Calculated properties

Ga5N2As3 [Imm2] by HSE06 -> calculated VBM–CBM gap 0.0 eV